| Formula | Space group | Case | Functional | Remark | Result |
|---|---|---|---|---|---|
| GaAlN2 | R3m | +1% uniaxial strain along [11-20] | LDA | - | calculated E_gap 2.8 eV |
| Al₂SnTe | No. 122 | - | r²SCAN | without LO-TO splitting | highest-frequency Γ mode without LO–TO splitting 341 cm-1 |